DFT results

AgCdVO4 (Cm, monoclinic) by r2SCAN → calculated minimum direct band gap 2.17 eV
CaPbF4 (Fd-3m, cubic) by HSE06 → calculated minimum direct band gap 5.92 eV, calculated SOC-corrected band gap 5.53 eV, mass density 5.73 g/cm^3, ΔE vs. competing phases 24 meV/atom